HSE06 predicts that Y on Al's site next to Y on Al's site in alpha-Al2O3 [R-3c] (charge +1, spin 1/2, about C1 symmetry, nucleus: O with 2 Al at 1.87 to 1.95 Å and 2 Y at 2.13 to 2.24 Å, 2.23 Å from the atom with the most spin) has a ¹⁷O A-tensor eigenvalue of smallest magnitude of -10.7 MHz, an oxygen-17 hyperfine interaction tensor eigenvalue with the middle absolute value of -11.3 MHz, a ¹⁷O A-tensor eigenvalue of largest magnitude of -157 MHz and a core correction A_1c to the ¹⁷O Fermi-contact hyperfine coupling of 40.5 MHz.